DFT results

MACE-MPA-0 (machine-learned potential) run on MnS2 (space group Pa-3) finished: E_f = -0.50 eV/atom; vs experimental value: MnS2 (hauerite, Pa-3): formation enthalpy = -223.8 kJ/mol (298 K)
PET-MAD-S 1.6 (machine-learned potential) run on WNb₂CN₂ (space group C2) finished: E_f = -0.83 eV/atom